Computed values

Q: What does r²SCAN+rVV10 give for a 2-atom nickel nucleus on the graphene surface (best structure from the search, no reaction with the substrate) (remark: this method missed its lab check)?
A: The average adatom–adatom binding energy per atom of the cluster, isolated-adatom reference (positive = attractive) is 0.68 eV, the E_detach (one atom to an isolated adatom) is 1.36 eV, the energy per atom relative to the bulk metal is 2.98 eV and the binding energy per atom relative to free atoms (positive = bound) is 1.87 eV.

Task: estimate the transition-state theory with Eckart tunneling on r²SCAN-D4//ωB97X-D3(BJ) result for the gas-phase reaction RuO4 + SiH3OH → RuO3(OSiH3)(OH) (second reactant: a molecular model of a lone silanol, in its smallest model; surface modeled: silica) (remark: not checked against measurements).
Answer: base-10 logarithm of the limiting high-pressure rate constant k∞ in cm³ molecule⁻¹ s⁻¹ at 100 °C -27.4, base-10 logarithm of the limiting high-pressure rate constant k∞ in cm³ molecule⁻¹ s⁻¹ at 200 °C -24.6, base-10 logarithm of the limiting high-pressure rate constant k∞ in cm³ molecule⁻¹ s⁻¹ at 300 °C -22.7 and base-10 logarithm of the limiting high-pressure rate constant k∞ in cm³ molecule⁻¹ s⁻¹ at 400 °C -21.4

Q: What does optB88-vdW//r²SCAN+rVV10 give for 1-octanethiol adsorbed on amorphous Si3N4, surface groups: 4.3 NH2/nm² + 4.3 NH/nm² (2.33 nm² supercell) (remark: not checked against measurements; one patch of a glass that a learned potential made; the slab has a lower form)?
A: The non-dissociative adsorption energy (negative if bound) is -1.23 eV.

Q: What does LDA + Kubo-Greenwood on PBEsol geometries give for randomly distributed P_Mo substitutional defects in Mo [No. 229] (concentration of 12.0 per 100 host sites, no thermal vibrations, isotropic average) (remark: not checked against measurements)?
A: The electrical resistivity in the T → 0 limit is 82.3 uOhm cm and the residual electrical resistivity normalized by defect concentration is 6.9 μΩ cm per % of sites.